Simulation summary

Calculations on orthorhombic Fe<sub>3</sub>Al<sub>2</sub>Si<sub>4</sub>(001) on a hexagonal LaSeF(0001) substrate with r2SCAN+rVV10 (remark: this method failed a lab check: work of separation) yield an ideal work of separation of 1.24 J/m^2.
Calculations on C2/m TaSb2(10-1) on P21/m TaSe3(10-2) with r2SCAN+rVV10 yield an ideal work of separation of 0.30 J/m^2, a shortest nearest-neighbor distance across the interface of 2.92 Å and a contact potential difference Φ(TaSb<sub>2</sub>) − Φ(TaSe<sub>3</sub>) of -0.51 eV.
With r2SCAN+rVV10 with HSE06 band edges, we obtain for Pna21 CdP2(100) on I4/mmm Ca4Sb2O(001) a valence band lineup (CdP<sub>2</sub> measured from Ca<sub>4</sub>Sb<sub>2</sub>O) of -0.32 eV and a conduction band lineup (CdP<sub>2</sub> measured from Ca<sub>4</sub>Sb<sub>2</sub>O) of 0.43 eV.
With r2SCAN+rVV10 with HSE06 band edges, we obtain for an orthorhombic InGaN<sub>2</sub>(100) [wurtzite (11-20)]/tetragonal ZrO<sub>2</sub>(001) heterostructure a valence band lineup (InGaN<sub>2</sub> measured from ZrO<sub>2</sub>) of 1.99 eV and a conduction band lineup (InGaN<sub>2</sub> measured from ZrO<sub>2</sub>) of -2.11 eV.
Calculations on P6/mmm CoSn(0001) on I41/amd NbBO4(110) with r2SCAN+rVV10 with HSE06 band edges (remark: this method failed a lab check: a barrier's change between two metals on one substrate) yield a Schottky barrier to the conduction band of 0.59 eV and a Schottky barrier to the valence band of 3.72 eV.
With r2SCAN+rVV10, we obtain for B20 PdGa(100) on an orthorhombic AlGaN<sub>2</sub>(010) [wurtzite (10-10)] substrate a shortest nearest-neighbor distance across the interface of 1.97 Å and an interfacial dipole shift of -0.06 eV.
With r2SCAN+rVV10, we obtain for D022 NbGa<sub>3</sub>(001) on an orthorhombic Sr<sub>2</sub>Nb<sub>2</sub>O<sub>7</sub>(010) substrate a shortest nearest-neighbor distance across the interface of 2.13 Å and an interfacial dipole shift of 0.71 eV.
With DFT-r2SCAN, we obtain for Pd on F-terminated diamond(111) an interfacial energy γ of -4.19 J/m^2.
Calculations on a WSeTe/SnSe<sub>2</sub> heterobilayer with r2SCAN+rVV10 with HSE06 band edges (remark: unreliable, as it has next to no gap) yield a conduction band lineup (WSeTe measured from SnSe<sub>2</sub>) of 1.518 eV.
With r2SCAN+rVV10 with HSE06 band edges, we obtain for monoclinic LuNbO<sub>4</sub>(110) covered by cubic TiC(100) (remark: this method failed a lab check: a barrier's change between two metals on one substrate) a Schottky barrier to the conduction band of 2.04 eV and a Schottky barrier to the valence band of 3.16 eV.
Calculations on bilayer WS<sub>2</sub> with r2SCAN+rVV10 yield a normal interface stiffness (K<sub>nn</sub>) of 74.4 GPa/nm, a shear stiffness K<sub>s</sub> of 24.9 GPa/nm and a gap between the layers' outermost nuclei of 3.136 Å.
With DFT-r2SCAN, we obtain for an Y<sub>5</sub>Ge<sub>3</sub>/3C-SiC(110) stack an interfacial energy γ of 1.64 J/m^2.